Computed values

When a (105)-oriented surface of tetragonal La<sub>2</sub>SnTe (space group I4<sub>1</sub>/amd, #141) is calculated with r2SCAN+rVV10, the work function φ is 3.41 eV.